First-principles data

Calculations on a F–vacancy defect pair (F<sub>O</sub>–V<sub>O</sub>) in HfO<sub>2</sub> (Pca2<sub>1</sub>, #29) (charge 0, spin 1/2, on the O site with 3 Hf at a mean 2.10 Å and the O site with 4 Hf at a mean 2.18 Å, about C1 symmetry, nucleus: Hf with 7 O at 2.03 to 2.26 Å, 5.9 Å from the atom with the most spin) with HSE06 (remark: hardly checked against measurements for such a metal; the electron may be partly the host's own; the orbital term is left out, and may be large; the isotropic part lacks core polarization) yield a smallest-magnitude principal value of the ¹⁷⁷Hf hyperfine tensor of 8.63 MHz, an intermediate-magnitude principal value of the ¹⁷⁷Hf hyperfine tensor of 8.82 MHz and a hafnium-177 hyperfine interaction tensor eigenvalue farthest from zero of 9.97 MHz.